First-principles data

the gas-phase dissociative electron attachment e⁻ + ZrCl3(NHtBu) → ZrCl3⁻ + NHtBu | B2GP-PLYP-D3(BJ)//ωB97X-D3(BJ) (remark: not checked against measurements; a ground state's spin is unsure; spin-contaminated) | reaction threshold energy from thermochemistry at 0 K: 3.00 eV
amorphous InGaZnO_x (In/Ga/Zn molar ratio 1/2/1), O atom (bonded to 1 Ga and 3 Zn at 1.92 to 2.05 Å), pristine structure from quench run 1 | HSE06 on r²SCAN geometries (remark: such values missed their lab check; a learned potential made the glass) | electric quadrupole coupling constant C_Q of the O-17 nucleus: 1.47 MHz
Si* on Ru(0001) | rev-vdW-DF2 | net adsorbate charge (Bader partitioning of the electron density): 0.47 e | work function change upon adsorption at one adsorbate per 1.02 nm²: -0.10 eV | ω_max of the adsorbate (harmonic): 327 1/cm
amorphous SiO2 with 4.1 OH/nm², reaction O-H* + SiPh(OMe)3 → O-SiPh(OMe)2* + MeOH (SiPh(OMe)3 = trimethoxy(phenyl)silane), in-plane cell area 1.45 nm², pressure of the gas 10 Pa | transition-state theory on HSE06-D3(BJ)//r²SCAN+rVV10 (remark: not checked against measurements; one patch of a glass that a learned potential made; the slab has a lower form) | Arrhenius activation energy for desorption of the gaseous product at 250 °C: 0.38 eV | log10 k in s⁻¹ for the product desorption step at 250 °C: 11.6
amorphous In-Ga-Zn oxide (In:Ga:Zn = 1:3:2), In atom (neighbours O at 2.12, 2.19, 2.26 and 2.39 Å; H at 2.16 Å; nearest metal Ga at 2.95 Å; 2.16 Å from the defect) with the most spin in its sphere at an O vacancy holding one H (charge 0; as H on metal; the missing O was bonded to 1 In, 1 Ga and 1 Zn; nearest metals Zn at 1.9 Å, In at 2.2 Å, Ga at 2.9 Å, Zn at 3.3 Å and Zn at 3.7 Å) | r2SCAN (remark: not checked against measurements; a learned potential made the glass; this method's Ga and In couplings were 30 to 70% too small in two measured radicals; the isotropic part lacks core polarization; this form is never the stable one in HSE06) | isotropic ¹¹⁵In HFCC: 2694 MHz | principal value of A(¹¹⁵In) with the smallest magnitude: 2619 MHz | ¹¹⁵In A-tensor principal value (middle by absolute value): 2619 MHz | ¹¹⁵In hyperfine interaction along the principal axis of strongest coupling: 2844 MHz
freestanding (001)-oriented ZrO2 thin film 6 cation layers thick, cut from the ferroelectric orthorhombic Pca2_1 phase, c polar, 53 Å² 1×2 cell, 2 × (OH⁻ on the P+ surface, H⁺ on the P− surface), 1 Sr replacing Zr in the outermost cation layer at P−, 1 oxygen vacancy per cell | r²SCAN+rVV10 (remark: this method missed its lab check) | segregation energy from the film's middle (negative if favorable): -1.621 eV per Sr
the gas-phase reaction Ta(OtBu)5 + H2O → Ta(OH)(OtBu)4 + tBuOH | ωB97M-V//PBE0-D3(BJ) (remark: not checked against measurements; the saddle lies below the separated products; the reactants first form a complex; the barrier from the reactants' complex may be much higher) | single-step enthalpy of the transition state relative to separated reactants at 298 K: -23.9 kJ mol⁻¹ | ΔG‡ (298 K, 1 bar), one step, relative to separated reactants: 27 kJ mol⁻¹ | ΔG‡ (500 K, 1 bar), one step, relative to separated reactants: 61 kJ mol⁻¹ | ΔG‡ (700 K, 1 bar), one step, relative to separated reactants: 94 kJ mol⁻¹
pristine Cu(111), Cl atom (in Cl2OP; bonded to P, and to Cu of the surface) of reacted POCl3 (split into Cl2OP (on Cu) and Cl (on Cu)), at a coverage of 1.14/nm² | r²SCAN ΔSCF on r²SCAN+rVV10 geometries (remark: not checked against measurements; other products may be lower) | Cl 2p3/2 core-level shift (CLS) from Cl bound to P in gas-phase POCl3 after conversion to the vacuum scale by adding the adsorbate-free surface's work function: -3.61 eV | initial-state contribution to the Cl 2p3/2 core-level shift relative to Cl bonded to P in gas-phase POCl3, with the work function of the adsorbate-free surface added: -0.59 eV | core-hole screening part of the Cl 2p3/2 CLS relative to Cl bonded to P in an isolated POCl3 molecule, with the pre-adsorption surface work function added to the binding energy: -3.02 eV
otherwise H-covered 4H-SiC(0001) with bilayer steps, reaction H(g) + CH3* → CH2* + H2(g) (abstraction by a radical) at a surface C atom at a step's edge, a neighbouring C bears H, 2.62 nm² cell | RPBE//r²SCAN+rVV10 (remark: r2SCAN+rVV10 missed its lab check on barriers) | activation energy with respect to the adsorbed reactant: 0.16 eV | energy of the transition state above the separated reactants: 0.24 eV | activation energy of the reverse reaction starting from the adsorbed products: 0.76 eV | overall activation energy, largest rise from any state to a later one, with desorption included: 0.24 eV
amorphous In-Ga-Zn oxide (In:Ga:Zn = 4:2:3), O atom (of those within 4 Å) whose 1s level changes most at an O vacancy holding one H (charge -1; with two electrons trapped on metals) | r²SCAN ΔSCF (remark: not checked against measurements; a learned potential made the glass; without the cell's charged background, about 0.2 eV higher per unit of positive charge; most sites may ionize in a larger cell; some sites include a lasting rearrangement of the glass; most sites are probably less stable than at charge +1) | mean shift in O 1s core-electron binding energy (ΔCEBE) across 15 sites, measured from the oxygen average in the defect-free film: -0.56 eV | O 1s core-level binding energy shift relative to the O average in the defect-free film (minimum over 15 sites): -1.69 eV | O 1s core-level shift (CLS) from the mean O 1s BE of the defect-free film, maximum across 15 sites: 0.60 eV
fluorite CoSi2 Σ11 (113)[1-10] symmetric tilt boundary with Zn replacing Co, 1.07 solutes per nm² of boundary | RPBE (remark: not checked against measurements) | ΔE_seg, most stable site, referenced to the like site in bulk CoSi2 (negative for binding): -0.46 eV
(102)-oriented orthorhombic RhSi surface (Pnma), outer planes as cut: Rh/Si/RhSi/Si at depths of 0.0/0.6/0.9/1.3 Å, axes: 5.6 × 3.1 × 6.4 Å | r²SCAN+rVV10//rev-vdW-DF2 (remark: not checked against measurements) | surface energy σ: 2.51 J/m2